DFT results

an O vacancy in amorphous In-Ga-Zn oxide (In:Ga:Zn = 3:1:2), 168-atom sample no. 2
functional: r2SCAN
remark: a learned potential made the glass; not checked against measurements
percolation barrier for migration, referenced to the deepest site, charge +2: 1.44 eV

InGaZnO4 (amorphous, low density, 5.24 g/cm³), Zn atom (neighbours O at 1.91, 1.98, 2.01 and 2.09 Å; nearest metal Zn at 3.11 Å; 2.3 Å from the defect) at an O vacancy (charge +2; the missing O was bonded to 2 In and 1 Zn; nearest metals In at 2.0 Å, In at 2.1 Å, Zn at 2.3 Å, Ga at 3.1 Å and Zn at 3.2 Å)
functional: r2SCAN ΔSCF
remark: not checked against measurements; a learned potential made the glass; includes a lasting rearrangement of the glass; without the cell's charged background, about 0.2 eV higher per unit of positive charge
XPS chemical shift ΔEb of the Zn 2p level relative to its mean in the defect-free film: 0.12 eV

otherwise clean Si(001)-(2×1) surface, reaction SiH2Cl* → SiHCl* + H* (decomposition of an adsorbed fragment; the group's H moves to a surface Si atom that is bonded to its site, and its Si atom bonds to a surface Si atom that is bonded to its site) at neighbouring atoms of two dimers in one row (Si-SiH2Cl and Si-Cl), 2.36 nm² cell
functional: transition-state theory on HSE06-D3(BJ)//r2SCAN+rVV10
remark: r2SCAN+rVV10 missed its lab check on barriers; a bare dimer is flat rather than buckled in some state
lg(k/s⁻¹) at 400 °C: 7.7
lg(k/s⁻¹) at 600 °C: 8.8
lg(k/s⁻¹) at 800 °C: 9.5
lg(k/s⁻¹) at 1000 °C: 10.0

electron-induced heterolytic cleavage CHF2O → COF2⁺ + H⁻ in the gas phase, parent molecule: difluoromethoxy radical
functional: CCSD(T)//ωB97X-D3(BJ)
remark: not checked against measurements
thermochemical reaction threshold ΔE(0 K): 12.38 eV

pristine Co(0001), inhibitor layer of butylphosphonic acid (bound by BuPO3H2 → PC4H10O3* + ½ H2), 1.47 nm² cell
functional: rev-vdW-DF2//r2SCAN+rVV10
remark: r2SCAN+rVV10 missed its lab check on layers' densities and losses
ΔE per molecule added, θ = 0 → 0.7 nm⁻²: -1.34 eV
ΔE per molecule added, θ = 0.7 → 1.4 nm⁻²: -2.00 eV
ΔE per molecule added, θ = 1.4 → 2 nm⁻²: -2.35 eV
ΔE per molecule added, θ = 2 → 2.7 nm⁻²: -1.79 eV
ΔE per molecule added, θ = 2.7 → 3.4 nm⁻²: -1.45 eV
ΔE per molecule added, θ = 3.4 → 4.1 nm⁻²: -1.47 eV

dissociation of adsorbed CH2NH into adsorbed CHNH and H on the Al/Sc-terminated Al3Sc(111) surface
functional: rev-vdW-DF2
remark: not checked against measurements
ΔrE for separately adsorbed species: 0.13 eV

OsAl (space group Pm-3m), N trapped at a vacancy of Al, N next to 2 Al and 3 Os, one Os atom moved from its own site to a site of Al, including the vacancy's formation, N taken from NH3 with release of H2, removed Al referred to the pure element
functional: r2SCAN
remark: not checked against measurements
solution energy E_sol excluding zero-point energy: 4.43 eV
solution energy E_sol including zero-point energy: 4.03 eV

a-In-Zn-O (cation ratio In:Zn = 5:1), O atom (bonded to 2 In and 1 Zn at 1.93 to 2.09 Å), defect-free, quenched sample 2
functional: HSE06 on r2SCAN geometries
remark: such values missed their lab check; a learned potential made the glass
electric quadrupole coupling constant C_Q of the O-17 nucleus: 5.13 MHz

the aqueous cleavage of the Hf-O bond of Hf(OH)3-OTi(OH)3 (a cluster model of doped or mixed HfO2) by HCl, 3 further explicit waters, etchant at 1 mol/L, its parts already together, a path on which the metal first binds the new group
functional: ωB97M-V/SMD//B3LYP-D4
remark: this method missed its lab check; the metal has fewer neighbors than in many solids, so may react far more easily than its film; the metal may hold too few waters; ωB97M-V's barriers on metals are below measured ones; forms with a further bridge, which can be much lower, were left out
ΔG‡(25 °C, largest rise from reactants or any earlier minimum): 80.0 kJ mol⁻¹
decadic logarithm of the Eyring–Polanyi rate per bond in s⁻¹ at 25 °C with the pre-formed etchant complex at 1 mol dm⁻³: -1.2

single Na atom on unsupported pristine trigonal-prismatic (1H) monolayer MoS2 at 4% equibiaxial tensile strain, where it lands, in a periodic sheet of 81 atoms
functional: r2SCAN+rVV10
remark: the spin state depends on the k-mesh
E_HOMO vs. vacuum level on the side with the atom: -4.37 eV
E_LUMO vs. vacuum level on the side with the atom: -4.27 eV

N2O* → NO* + N* on EtCp-precovered Ru(0001) (1.9 EtCp/nm²), 1.59 nm² cell
functional: r2SCAN+rVV10//rev-vdW-DF2
remark: the same calculation in rev-vdW-DF2 missed its lab check on clean surfaces' barriers; the clean surface's value is doubtful; the clean surface's cell may differ in width
TS energy shift, covered minus clean surface, gas-referenced: -0.30 eV

Ta monomer on bare TiN(100)
functional: r2SCAN+rVV10
remark: the program warned about an electronic state
closest N separation at the energetically most favourable adsorption site: 1.90 Å
adatom height at the lowest-energy site, relative to the outermost atom of the clean surface: 1.79 Å
Bader charge at the most stable site: 0.10 e
adatom local spin magnetic moment, magnitude, by Hirshfeld analysis at the energetically most favorable site: 0.00 Bohr magnetons

the gas-phase dissociation BeI2 → BeI + I
functional: B2GP-PLYP-D3(BJ)//ωB97X-D3(BJ)
remark: not checked against measurements
BDE at 0 K: 3.91 eV

Au2PbP2 (space group Cmcm), r2SCAN structure, axes a < c < b
functional: LAK
average Fermi velocity: 8.07 ×10⁵ m/s

orthorhombic (oIII, Pca2_1) HfO2 with 3.12% of its oxygen sites left vacant without charge compensation, (111) film at -2% biaxial strain, Hf32O62 cell
functional: PBEsol
remark: not checked against measurements
a lattice parameter: 5.178 Å
cell length b: 4.976 Å
cell length c: 4.989 Å

WBr5* → WBr4* + Br* on W(110)
functional: rev-vdW-DF2
remark: it probably has a faster way to split; further bonds break past the saddle
d(W–Br) at the transition state for the bond being cleaved: 2.79 Å
rigid-slab imaginary frequency at the first-order saddle point, given as a positive number: 14 1/cm
q_Bader(ads) at the TS: -1.45 e
E_ZPE(TS) − E_ZPE(IS): -0.01 eV

substitutional defect Nb_Hf in an unsupported 1T-HfS2 sheet one monolayer thick
functional: rev-vdW-DF2
remark: such values missed their lab check
transition level ε(0/+) measured from the VBM: 0.67 eV
donor ionization energy (0/+): 0.55 eV
CTL (+1/0) w.r.t. vacuum: -5.85 eV
acceptor ionization energy (-/0): 1.14 eV
transition level ε(-/0) measured down from the CBM: 0.08 eV
CTL (0/-1) w.r.t. vacuum: -5.37 eV

amorphous Ta2O5 film surface with an areal OH density of 4.7/nm², reaction [C6H5N]H* + Hf(NMe2)4 → [C6H5N]Hf(NMe2)3* + HNMe2 (Hf(NMe2)4 = tetrakis(dimethylamido)hafnium) at a full inhibitor layer of aniline (bound by aniline + OH* → C6H6N* + H2O; 3.9 per nm²), less one molecule per cell,, 1.27 nm² cell, gas at 10 Pa
functional: transition-state theory on r2SCAN+rVV10
remark: not checked against measurements; from a constrained structure, not a true saddle; one patch of a glass that a learned potential made; the slab has a lower form; the true top may be higher; with estimated vibrations
log₁₀ of the Arrhenius prefactor for the surface reaction starting from the adsorbed state, in s⁻¹, at 250 °C: 8.5
log10[k(250 °C)/s⁻¹] for the adsorbed precursor state reacting: 0.7

single gas-phase pair of neutral B and Na atoms, lowest electronic state found, the interaction energy over the bare nuclei's repulsion
functional: scalar-relativistic r2SCAN
remark: not checked against measurements
screening function Φ(R = 1.2 Å): 0.0129
screening function Φ(R = 1.3 Å): 0.0101
screening function Φ(R = 1.4 Å): 0.00766
screening function Φ(R = 1.5 Å): 0.00554
screening function Φ(R = 1.6 Å): 0.00371
screening function Φ(R = 1.8 Å): 0.000964

gas-phase dissociation ZnH(NEt2)⁺ → ZnH⁺ + NEt2
functional: ωB97M-V//ωB97X-D3(BJ)
remark: not checked against measurements
dissociation energy at 0 K: 3.50 eV

aqueous oxidation of the Si-Si bond of Si(OSiH3)(SiH3)(OH)-SiH3 (a cluster model of silicon with oxygen) by H2O2, 3 further explicit waters, etchant at 1 mol/L, an alternative to the lowest path found, multistep oxidation
functional: PBE0-D3(BJ)/SMD//B3LYP-D4
remark: this method missed its lab check
ΔG‡(25 °C, largest rise from reactants or any earlier minimum): 91.5 kJ mol⁻¹

amorphous SiO2 with 4.1 OH per nm², reaction O-H* + HfCl4 → O-HfCl3* + HCl at a full inhibitor layer of 2,2,6,6-tetramethyl-3,5-heptanedione (enol) (bound by Hthd + OH* → C11H19O2* + H2O; 1.4 per nm²), less one molecule per cell,, 1.45 nm² cell, gas at 10 Pa
functional: transition-state theory on ωB97M-V//r2SCAN+rVV10
remark: not checked against measurements; one patch of a glass that a learned potential made; the slab has a lower form; with estimated vibrations
lg(r_net / s⁻¹) per site, competing pathways excluded, T = 150 °C: 4.2
lg(r_net / s⁻¹) per site, competing pathways excluded, T = 250 °C: 4.1
lg(r_net / s⁻¹) per site, competing pathways excluded, T = 350 °C: 4.1

an isolated pair of neutral Ge and Se atoms, lowest electronic state found, spin-unrestricted
functional: scalar-relativistic r2SCAN
net number of unpaired electrons at 1.2 Å: 0.00
net number of unpaired electrons at 1.3 Å: 0.00
net number of unpaired electrons at 1.4 Å: 0.00
net number of unpaired electrons at 1.5 Å: 0.00
net number of unpaired electrons at 1.6 Å: 0.00
net number of unpaired electrons at 1.8 Å: 0.00

dissociation of adsorbed TiI2 into TiI* and I* on Si-terminated C54 TiSi2(111)
functional: harmonic transition-state theory on rev-vdW-DF2
remark: this method missed its lab check on barriers
log10(kf/s⁻¹) at 200 °C: 9.6
log10(kf/s⁻¹) at 300 °C: 10.1
log10(kf/s⁻¹) at 400 °C: 10.4
lg(k_rev/s⁻¹) at 300 °C, site-normalised, unit coverages: 11.5

an isolated pair of neutral Cl and Rb atoms, lowest electronic state found, relative to the separate atoms
functional: scalar-relativistic ωB97M-V
remark: not checked against measurements
two-body interaction energy at 1.1 Å separation: 87.03 eV
two-body interaction energy at 1.2 Å separation: 58.33 eV
two-body interaction energy at 1.3 Å separation: 40.10 eV
two-body interaction energy at 1.4 Å separation: 28.70 eV
two-body interaction energy at 1.5 Å separation: 20.34 eV
two-body interaction energy at 1.6 Å separation: 13.62 eV

gaseous TaF5(py)⁺, doublet, cation of: pentafluoro(pyridine)tantalum
functional: ωB97X-D3(BJ)
net atomic charge of tantalum in the Hirshfeld scheme: 0.92 e
lowest Hirshfeld (stockholder) charge at any one fluorine centre: -0.23 e
most positive fluorine Hirshfeld atomic charge: -0.16 e
Hirshfeld charge on the pyridine ligand: 1.15 e
Hirshfeld spin population ρ_spin(Ta): 0.00
integrated spin density on each F atom (Hirshfeld partitioning): 0.00

oxygen vacancy with added fluorine near the interface between Al2O3 and (001) silicon, 0.2 Å into the amorphous Al2O3 from interface 1, the upper (001) face of Si against Al2O3
functional: HSE06
remark: one site in one model
net spin magnetic moment in charge state -1: 0.00 Bohr magnetons
d(F–Al), shortest bond of the F atom, q = -1: 1.782 Å
IAO charge of the F atom, charge state -1: -0.58 e

4H-SiC, F(C)–V(C) pair, 4H polytype, charge +2, spin 1/2, on the quasi-cubic site of C and the quasi-cubic site of C, about C1 symmetry, nucleus: F with 2 Si at 1.88 to 1.90 Å, part of the defect, 3.73 Å from the atom with the most spin
functional: r2SCAN on HSE06 geometries
remark: rough, as it's sensitive to the k-mesh; in a test radical the isotropic part was over 25% off the all-electron value
a_iso(¹⁹F): -34.9 MHz
¹⁹F dipolar hyperfine coupling T (A∥ = A_iso + 2T): 1.67 MHz

Ru at the [1-10] Σ11 (332) symmetric tilt grain boundary in bcc Mo, one solute atom per 0.93 nm²
functional: r2SCAN
remark: not checked against measurements
FS segregation energy with the solute in its most stable site on either fracture surface, substitutional site in bulk Mo as zero (negative = bound): -0.78 eV

lone Co adatom on stepped Rh(111) at the B step (triangular microfacet)
functional: transition-state theory on RPBE with PBEsol's prefactor
remark: the same calculation in r2SCAN+rVV10 missed its lab check on barriers; the prefactor is assumed, and may be tenfold off
step-edge exchange rate per path for adatom descent at 25 °C: 3.7e+06 s⁻¹
step-edge exchange rate per path for adatom descent at 100 °C: 5.7e+07 s⁻¹
step-edge exchange rate per path for adatom descent at 250 °C: 1.3e+09 s⁻¹
step-edge exchange rate per path for adatom descent at 400 °C: 7.3e+09 s⁻¹

threefold-coordinated Si atom bonded to two Ge and one Si close to the interface between a HfO2/SiO2 bilayer and Si0.75Ge0.25(001) epitaxially strained to Si, 0.6 Å into the Si0.75Ge0.25 from interface 4, the lower (001) face of Si0.75Ge0.25 against SiO2, total charge 0, reaction: Si-H + NH3 → Si-NH2 + H2
functional: r2SCAN
remark: one path at one site in one model; the bonds that change differ from those named; an end point may not be fully relaxed; more than one step, with one saddle converged; not checked against measurements
forward activation energy: 1.08 eV

a-InGaZnO (In:Ga:Zn = 2:1:1) with one O atom replaced by F, at an O site originally bonded to Ga at 1.86 Å, Ga at 1.88 Å, Zn at 2.10 Å, In at 2.14 Å
functional: r2SCAN
remark: a learned potential made the glass; not checked against measurements; one site in one model; in a larger cell the conduction band may take its electrons; includes a lasting rearrangement of the glass
transition level ε(-/+) measured down from the CBM: -1.75 eV